Compound & Symmetry & Theory & Result \\
\hline
thallium nickel bromide TlNiBr3 & Pnma & r2SCAN+U+rVV10 & number of 6s electrons per thallium atom in filled states 1.9; centre of gravity of the occupied Tl 6s states with respect to the top of the valence band -3.74 eV; number of 6p electrons per thallium atom in filled states 0.9; number of 3d electrons per nickel atom in filled states 8.3; centre of gravity of the occupied Ni 3d states with respect to the top of the valence band -4.08 eV; number of 4p electrons per bromine atom in filled states 5.4 \\
Sr2TiSnO6 & C2/m & r2SCAN shifted to the HSE06 gap & photon energy hν at the 1 per micron onset of direct absorption 4.89 eV; calculated excess of the optical onset over the energy gap 0.20 eV; photon energy hν at the 10 per micron onset of direct absorption 5.13 eV; optical absorption coefficient for vertical transitions at a wavelength of 589 nm 0.00 per μm; limiting efficiency of a 0.5-micrometre-thick solar cell based on the direct absorption spectrum 0.0 % \\
barium silver germanide Ba6Ag5Ge & Immm & DFT (r2SCAN) & number of 5p electrons per barium atom in filled states 6.0; occupied Ba 5p band centre relative to E_F -14.30 eV; number of 4d electrons per silver atom in filled states 9.9; occupied Ag 4d band centre relative to E_F -4.87 eV; number of 4s electrons per germanium atom in filled states 1.8; occupied Ge 4s band centre relative to E_F -7.45 eV \\
yttrium silicide Y2Si & Cmcm & DFT (r2SCAN) & formation energy -0.62 eV per atom \\